According to DFT-HSE06, interstitial Fe in monoclinic HfO2 (P21/c) (net spin 2 μB at charge 0 and 1 μB at charge -1) has a (0/-1) level relative to the valence band maximum of 5.12 eV and a (0/-1) level's depth below the conduction band minimum of 0.60 eV.
According to DD-r²SCAN, As on N's site next to a vacancy of N in wurtzite GaN (P63mc) (net spin 0 μB at charge +1 and 1 μB at charge 0, in a metastable form at charge +1) has a (+1/0) level relative to the valence band maximum of 2.82 eV and a (+1/0) level's depth below the conduction band minimum of 0.87 eV.
At the DD-r²SCAN level, the S-vacancy pair (S_C–V_Si) in 4H-silicon carbide (Si_h–C_k site pair, total magnetization 1 μ_B (q = +1) and 2 μ_B (q = 0)) (remark: the spin is unsure; may be a broken-symmetry spin state) shows a (+1/0) level relative to the valence band maximum of 1.54 eV and a (+1/0) level's depth below the conduction band minimum of 1.97 eV.
At the HISS level, interstitial O in cubic yttrium oxide (Ia-3) (μ_tot(q = +1) = 1 μB, μ_tot(q = 0) = 0 μB) (remark: this method missed its lab check) shows a (+1/0) level relative to the valence band maximum of 1.26 eV and a (+1/0) level's depth below the conduction band minimum of 5.16 eV.
At the DD-RSH-CAM level, interstitial W in cristobalite-like GeSe2 (I-42d) (remark: a lower state may be missing; spin-orbit coupling matters here, and is left out; less sure for a partly filled d or f shell; a charge may not be stable; this method missed its lab check) shows a (+1/0) level relative to the valence band maximum of 1.81 eV, a (+1/0) level's depth below the conduction band minimum of 1.05 eV, a (0/-1) level relative to the valence band maximum of 1.99 eV and a (0/-1) level's depth below the conduction band minimum of 0.86 eV.
At the DD-RSH-CAM level, Sc on Al's site in Al7BN8 (Cm) (an ordered alloy, on the 4b site with 4 N neighbours at a mean 1.90 Å) (remark: less sure for a partly filled d or f shell; the carriers may be the host's own; a charge may not be stable) shows a (-1/-2) level relative to the valence band maximum of 5.31 eV and a (-1/-2) level's depth below the conduction band minimum of 0.58 eV.
According to DFT-r2SCAN, a Cr atom occupying a La lattice site in hexagonal lanthanum oxide (μ_tot(q = +1) = 2 μB, μ_tot(q = 0) = 3 μB) (remark: this method missed its lab check) has a (+1/0) level relative to the valence band maximum of 2.47 eV and a (+1/0) level's depth below the conduction band minimum of 1.76 eV.
According to r²SCAN+rVV10 + spin-orbit coupling, substitutional tantalum on the molybdenum sublattice of a suspended 2H-MoS2 monolayer at 2% compressive biaxial strain (remark: such values missed their lab check) has a (0/-1) level relative to the valence band maximum of 0.47 eV, a (0/-1) level's depth below the conduction band minimum of 1.45 eV and a vacuum-aligned ε(0/-1) of -5.56 eV.
According to DFT-HSE06, interstitial O in amorphous In-Zn oxide (In:Zn = 2:1) (at a site where it rests at charge 0 as a peroxide ion, with O bonded to In at 2.21 Å, In at 2.37 Å, and O bonded to In at 2.18 Å, In at 2.18 Å) (remark: a learned potential made the glass; not checked against measurements, and a related check on crystals missed; one site in one model; includes a lasting rearrangement of the glass) has a (0/-2) level relative to the valence band maximum of 1.36 eV.
According to r²SCAN with HSE06 band edges, Nb on B's site in BN (F-43m) (remark: less sure for a partly filled d or f shell; an unsure finite-size correction; the host's gap may be too narrow) has a (+2/+1) level relative to the valence band maximum of 2.09 eV and a (+2/+1) level's depth below the conduction band minimum of 3.70 eV.
At the DFT-HSE06 level, a Si atom occupying a W lattice site in 2H-tungsten disulfide (P6_3/mmc) shows a (0/-1) level relative to the valence band maximum of 0.31 eV.
According to r²SCAN with HSE06 band edges, P in an interstitial position in ordered ZnSe0.25S0.75 (P-43m) (alloy with an ordered atomic arrangement) (remark: a lower state may be missing; the host's gap may be too narrow) has a (+1/0) level relative to the valence band maximum of 0.96 eV, a (+1/0) level's depth below the conduction band minimum of 2.07 eV, a (0/-1) level relative to the valence band maximum of 2.13 eV and a (0/-1) level's depth below the conduction band minimum of 0.90 eV.
At the DFT-HSE06 level, a Ti atom occupying a Zr lattice site in monoclinic zirconia (P2_1/c) (μ_tot(q = -1) = 1 μB, μ_tot(q = -2) = 2 μB) shows a (-1/-2) level relative to the valence band maximum of 5.14 eV and a (-1/-2) level's depth below the conduction band minimum of 0.15 eV.
At the DFT-HSE06 level, Sc on Ge's site in Ge4SeS3 (P-1) (an ordered alloy, on the 2i site with 3 S neighbours at a mean 2.44 Å) (remark: less sure for a partly filled d or f shell; this method missed its lab check) shows a (+1/0) level relative to the valence band maximum of 1.27 eV and a (+1/0) level's depth below the conduction band minimum of 0.37 eV.
According to G0W0 from r²SCAN + r²SCAN relaxation energies, Pd on Hf's site in HfZrO4 (P-1) (an ordered alloy) (remark: less sure for a partly filled d or f shell; a charge may not be stable; the host's gap may be too narrow; not converged with the cell's size; not checked against measurements) has a (0/-1) level relative to the valence band maximum of 2.41 eV and a (-1/-2) level relative to the valence band maximum of 2.54 eV.
According to DD-RSH-CAM, a Re atom occupying an Al lattice site in CuAu-ordered Ga0.5Al0.5As (P-4m2) (alloy with an ordered atomic arrangement) (remark: spin-orbit coupling matters here, and is left out; less sure for a partly filled d or f shell; a charge may not be stable) has a (+2/+1) level relative to the valence band maximum of 0.11 eV and a (+2/+1) level's depth below the conduction band minimum of 1.90 eV.